First-principles data

crystal	space group	case	method	result
TiMo2Co2Si3	Cmcm	-	r2SCAN+rVV10	density of states within about 0.4 eV of the Fermi level 0.423 states/eV per atom
Mo3ReS8	Pmm2	ε_biax = +0.8% in the (010) plane	r2SCAN+D3(BJ)	density of states within about 0.4 eV of the Fermi level 0.283 states/eV per atom; energy relative to the unstrained cell 1.450 meV/atom; mean in-plane stress, positive in tension 1.662 GPa